DFT results

According to transition-state theory on optB88-vdW//r2SCAN+rVV10, the reaction hexyne → C6H9* + H* (by C-H scission; hexyne = 3-hexyne) on bare Ru(0001) slab (A = 1.01 nm², P = 10 Pa) (remark: r2SCAN+rVV10 missed its lab check on sticking probabilities) has an Arrhenius activation energy Ea with the adsorbed state as initial state, T = 250 °C of 0.32 eV, a log10(k/s⁻¹) from the adsorbed state at 250 °C of 10.1, a log10(k_rev/s⁻¹) at 250 °C of 7.2 and a decadic logarithm of the reaction probability per incident molecule at 250 °C of 0.0.

According to RPBE//r2SCAN+rVV10, a-Al2O3 with surface OH (rearranged structure) after OH → F exchange at 1.8 sites/nm² (surface area of 1.11 nm² per cell) (remark: one patch of a glass that a learned potential made) has a surface-modification-induced change in vacuum level relative to the electrostatic potential at the slab center of 0.50 eV.

At the detailed balance with unit sticking on rev-vdW-DF2 level, NH3 on the Si-terminated C49-TiSi2(021) surface (a < c < b) (remark: this method missed its lab check on binding energies) shows a lg(k_des/s⁻¹) at T = 200 °C of 9.0, a lg(k_des/s⁻¹) at T = 300 °C of 10.1 and a lg(k_des/s⁻¹) at T = 400 °C of 11.0.

At the rev-vdW-DF2//r2SCAN+rVV10 level, CF2 on the fluorinated rutile SnO2(110) surface carrying 4.7 terminal and 4.7 bridging F atoms per nm² (adsorbed as the whole molecule, 0.78 per square nanometre) (remark: not checked against measurements; depends on the slab's thickness; at best metastable, as a reacted form is lower in r2SCAN+rVV10; a bond of the surface opens) shows an E_ads (negative for stable adsorption) of -0.69 eV.

According to r2SCAN meta-GGA, an O atom (bonded to 4 In; 3.70 Å from the defect) at interstitial H (charge -1; as a hydroxyl; nearest metals In at 2.4 Å, In at 2.5 Å, In at 2.5 Å, In at 2.6 Å and In at 3.1 Å) in a-In–Ga–Zn–O with cation ratio In:Ga:Zn = 10:1:1 (remark: not checked against measurements; a learned potential made the glass; it may ionize in a larger cell; metals trap two of the electrons, and in HSE06 such forms are almost never as stable as charge +1; includes a lasting rearrangement of the glass; without the cell's charged background, about 0.2 eV higher per unit of positive charge; with the core hole its sign may differ) has an initial-state ΔBE(O 1s) vs. the O mean in the defect-free film of 0.35 eV and an initial-state ΔBE(O 1s) vs. the same atom without the defect of 0.13 eV.

At the transition-state theory on ωB97M-V//r2SCAN+rVV10 level, the reaction F* + SiMe3(NMe2) → NMe2* + SiMe3F (SiMe3(NMe2) = (dimethylamino)trimethylsilane) on amorphous SiO2 slab terminated by 4.1 F per nm² (A = 1.45 nm², P = 10 Pa) (remark: r2SCAN+rVV10 missed its lab check on sticking probabilities; one patch of a glass that a learned potential made; the slab has a lower form; with estimated vibrations) shows a log10(k/s⁻¹) from the adsorbed state at 250 °C of -0.4.

According to r2SCAN-D4//ωB97X-D3(BJ), the gas-phase dissociative electron attachment e⁻ + Hf(NEt2)2 → Hf(NEt2) + NEt2⁻ (remark: not checked against measurements) has a 0 K thermochemical threshold energy of 2.88 eV.

According to PBE0-D3(BJ), the gas-phase reaction Sr(NH2)2 → Sr(NH2) + NH2 has a R(Sr-N_LG) in the reactant, LG = leaving group of 2.286 angstrom, a sum of Wiberg-Mayer bond orders to the leaving ligand of 0.42, a relaxed force constant (1/compliance constant) of the scissile bond of 159 N/m, a sum of Bader atomic charges over the leaving ligand in the reactant of -0.80 e and a vertical electronic dissociation energy (unrelaxed fragments) of 299 kJ mol⁻¹.

According to CCSD(T)//ωB97X-D3(BJ), the gas-phase DEA pathway of GaH3(NH3) with GaH3⁻ as the ionic fragment and NH3 as the neutral fragment (remark: not checked against measurements) has a 0 K thermochemical threshold energy of 0.54 eV.

At the detailed balance with unit sticking on optB88-vdW//rev-vdW-DF2 level, SiF3I adsorbed on Si-terminated CoSi2(111) (remark: the same calculation in rev-vdW-DF2 missed its lab check on binding energies) shows a lg(k_des/s⁻¹) at T = 200 °C of 12.3, a lg(k_des/s⁻¹) at T = 300 °C of 12.9 and a lg(k_des/s⁻¹) at T = 400 °C of 13.3.

At the HSE06 on HSE06+D3(BJ) geometries level, an O atom (bonded to 3 Al at 1.72 to 1.81 Å; 5.5 Å into the amorphous Al2O3 from the interface) in a stack of amorphous Al2O3/monolayer WSe2 stack (remark: one small model of the interface) shows a ground-state O partial charge from intrinsic atomic orbitals of -0.91 e.

According to r2SCAN with half a core hole, an O atom (neighbours Ga at 1.86 Å (which has 4 O), Zn at 1.95 Å (4 O), In at 2.10 Å (5 O)) in amorphous InGaZnO4 (quenched structure 1, no defects, broadening of 1 eV, energy axis shifted so the ZnO peak matches experiment) (remark: such values missed their lab check; a learned potential made the glass) has an O K-edge absorption threshold (taken at a cross-section of 0.25 Mb) of 531.54 eV, a centroid energy of the O K-edge absorption spectrum between 528 and 548 eV of 538.94 eV, an O K-edge XAS peak position (1st of 3 peaks) of 534.5 eV, a hν at the 2nd of 3 O K-edge absorption maxima of 538.8 eV and an O K-edge photoabsorption peak location (no. 3 of 3) of 541.2 eV.

At the r2SCAN+rVV10//rev-vdW-DF2 level, the reaction MoOF4(g) + 3 CH3CH2OH(g) → Mo(s) + 3 CH3CHO(g) + H2O(g) + 4 HF(g) (remark: this method missed its lab check, putting depositions too far uphill) shows an electronic energy change of the reaction, ΔE of 4.33 eV, a ΔrG at 200 °C, pi = 1 bar for every gas of 1.19 eV, a ΔrG at 300 °C, pi = 1 bar for every gas of 0.61 eV and a ΔrG at 400 °C, pi = 1 bar for every gas of 0.03 eV.

According to r2SCAN+rVV10//rev-vdW-DF2, the surface reaction Sc(CH3)Cl2* + H* ⟶ ScCl2* + CH4* on the Al/Sc-terminated Al3Sc(111) slab (remark: the same calculation in rev-vdW-DF2 missed its lab check; the saddle is only one stage's, and another may be higher; DFT didn't follow the whole path) has a reaction barrier referenced to the separately adsorbed reactants of 0.82 eV.

At the PBE0-D3(BJ)//ωB97X-D3(BJ) level, dissociative electron capture by gaseous SnH2(CF3) to give SnH(CF3)⁻ and atomic hydrogen (remark: not checked against measurements) shows a 0 K thermochemical threshold energy of 0.14 eV.

According to ωB97M-V//PBE0-D3(BJ), the gas-phase reaction WCl3(NMe2)3 → WCl3(NMe2)2 + NMe2 (remark: not checked against measurements; unsure, as CCSD(T) disagrees) has a bond strength as the dissociation enthalpy at T = 298 K of 183.6 kJ mol⁻¹, a reaction Gibbs free energy at 298 K and 1 bar of 122 kJ mol⁻¹, a reaction Gibbs free energy at 500 K and 1 bar of 80 kJ mol⁻¹ and a reaction Gibbs free energy at 700 K and 1 bar of 38 kJ mol⁻¹.

According to r2SCAN+rVV10, coherently strained Al on Ag(110) (1-ML overlayer) has a work function, φ of 4.25 eV, a minimum interatomic distance between the first monolayer and substrate Ag of 2.68 angstrom, a net atomic charge from Bader analysis, per first-layer atom of 0.80 e and a surface-layer spin moment per atom, magnitude, from Hirshfeld analysis of 0.00 μ_B.

At the r2SCAN meta-GGA level, an O atom (bonded to 3 In and 1 Zn; 3.57 Å from the defect) at interstitial H (charge -1; as a hydroxyl; nearest metals In at 2.7 Å, In at 2.7 Å, In at 2.9 Å, In at 3.1 Å and Zn at 3.1 Å) in amorphous indium zinc oxide with an atomic In:Zn ratio of 1:1 (remark: not checked against measurements; a learned potential made the glass; it may ionize in a larger cell; metals trap two of the electrons, and in HSE06 such forms are almost never as stable as charge +1; includes a lasting rearrangement of the glass; without the cell's charged background, about 0.2 eV higher per unit of positive charge; with the core hole its sign may differ) shows an initial-state ΔBE(O 1s) vs. the O mean in the defect-free film of -0.30 eV and an initial-state ΔBE(O 1s) vs. the same atom without the defect of -0.16 eV.

According to HSE06 hybrid DFT, a sulfur atom occupying a nitrogen lattice site in β-silicon nitride (3-coordinate N site, mean N–Si bond length 1.74 Å, spin-only moments 1 μB (charge -2) and 0 μB (charge -3), charge -3 in a higher-lying local minimum) (remark: it has rearranged away from the named sites; one charge is never the lowest (negative U)) has an ε(2−/3−) − Ev of 4.52 eV and an Ec − ε(2−/3−) of 1.25 eV.

At the r2SCAN meta-GGA level, a phosphorus–boron defect pair (P_Ge–B_Ge) in Ge (germanium) (most stable configuration of each charge state) shows a V_rel (q = 0) of -27.4 Å3, a biaxial strain coefficient of the formation energy, (001) plane, tensile strain positive, charge state q = 0 of 160 meV/%, a strain derivative of the defect formation energy for uniaxial stress along [110] (tensile strain positive), charge state 0, minimum over defect orientations of 76 meV/% and a dE_f/dε for uniaxial stress ∥ [110] (ε > 0 in tension, q = 0, max. over orientations) of 81 meV/%.

According to HSE06 hybrid DFT, two H trapped at one O vacancy in amorphous In–Ga–Zn–O with an In:Ga:Zn cation ratio of 2:1:2 (remark: a learned potential made the glass; not checked against measurements) has a site-to-site variation (standard deviation) of the lowest single-step migration energy, H moving among metals at charge 0 of 0.16 eV.

According to B3LYP-D4/C-PCM, the second transition state in the aqueous cleavage of the Si-Si bond of SiF2-Si on an edge of a ten-atom cage cut from silicon and capped with H, as on a (100) face (a cluster model of silicon) by water (3 further explicit waters, in pure water, associative path; at this point: Si-Si breaks) has a Si(central)–Si(leaving) bond length of 3.388 angstrom and a modulus of the imaginary frequency ωi of 77 cm⁻¹.

At the transition-state theory on rev-vdW-DF2//r2SCAN+rVV10 level, (cyclopentadienyl)tris(dimethylamido)hafnium adsorbed on a full inhibitor layer of butylphosphonic acid (bound by BuPO3H2 → PC4H10O3* + ½ H2; 5.4 per nm²), less one molecule per cell, on bare W(110) slab (A = 1.48 nm², P = 10 Pa) (remark: not checked against measurements; the reference layer relaxed to a lower form; with estimated vibrations) shows a log10(equilibrium coverage) of the molecularly adsorbed species at 250 °C, as a fraction of sites and with reactions neglected of -11.3.

According to r2SCAN-D4//ωB97X-D3(BJ), the gas-phase dissociation BBr3(PMe3) → BBr2(PMe3) + Br (remark: not checked against measurements) has a 0 K bond dissociation energy of 3.75 eV.